First-principles data

When Cl2 S2 U1 (C2/m) is calculated with r2SCAN+rVV10, the volume per atom is 27 Å3/atom.